Simulation summary

Sc<sub>2</sub>Pd<sub>2</sub>Ag [P4/mbm, No. 127], neutral B interstitial (B<sub>i</sub>), 30-atom host supercell | BEEF-vdW | electronic DOS in a window of about ±0.4 eV centered on the Fermi energy 0.638 states/eV per atom
HfTaC2 [R-3m], neutral Hf vacancy, 28-atom cell | DFT (LDA) | electronic DOS in a window of about ±0.4 eV centered on the Fermi energy 0.218 states/eV per atom
GaAlP<sub>2</sub> [P3m1, No. 156], neutral Al vacancy (V<sub>Al</sub>), 36-atom host supercell | DFT (r2SCAN) (remark: doubtful: the moment doesn't fit the electron count, so bands are partly filled on this k-mesh) | total spin moment per cell 1.221 μ_B | largest on-site spin moment 0.325 μ_B
Ag<sub>3</sub>SbTe<sub>4</sub> [C2/m, No. 12], neutral Te vacancy (V<sub>Te</sub>) (next to 5 Ag and 1 Sb), 24-atom host supercell, chemical potentials taken from the elemental phases | r²SCAN+SOC (remark: doubtful: it includes the strain energy of another functional's geometry) | E<sub>form</sub> 0.88 eV
Li<sub>3</sub>SbNi<sub>2</sub>O<sub>6</sub> [C2/m, No. 12], (010) slab, 8.9 Å thick layer | hybrid DFT (HSE06) | calculated band gap 3.92 eV
Rb2CuCl2Br2 [Cmce], (001) surface, 10.7 Å film | DFT (LDA) | magnetization M 0.14 μB per atom
Pb<sub>4</sub>F<sub>7</sub>I [Cmcm, No. 63], neutral Pb vacancy (V<sub>Pb</sub>) (4-fold site), 24-atom host supercell | DFT (r2SCAN) (remark: doubtful: the moment doesn't fit the electron count, so bands are partly filled on this k-mesh) | total spin moment per cell 1.501 μ_B | largest on-site spin moment 0.557 μ_B
Ti3Ga5 [Pmmm], neutral Ga-on-Ti antisite (next to 10 Ga and 2 Ti), 32-atom cell, Ga-rich | PET-OMAD-S (machine-learned potential) | E<sub>form</sub> 0.53 eV
dinickel boride (Ni<sub>2</sub>B) [I4/mcm, No. 140] | HSE12s | electronic DOS in a window of about ±0.4 eV centered on the Fermi energy 0.355 states/eV per atom
LaCu<sub>7</sub>O<sub>12</sub> [Im-3, No. 204], neutral La-on-Cu antisite defect (La<sub>Cu</sub>) (6-fold site), 40-atom host supercell | DFT (r2SCAN) | electronic DOS in a window of about ±0.4 eV centered on the Fermi energy 0.294 states/eV per atom
Cr4VTe8 [P-3m1], Br substituting for Te (4-fold site), 1 in 16 | DFT (PBEsol) | unit cell dimension a 7.740 Å | lattice parameter c 5.931 Å | mean dopant-site bond length (CN = 4) 2.659 Å | atomic volume change ΔΩ/Ω<sub>0</sub> 0.261 %
Hf<sub>2</sub>ZrSe<sub>2</sub>Te<sub>4</sub> [P3m1, No. 156], Sb replacing Se (Sb<sub>Se</sub>) (next to 3 Zr), site fraction 1/8 | HSE06+D3(BJ) | electronic DOS in a window of about ±0.4 eV centered on the Fermi energy 0.138 states/eV per atom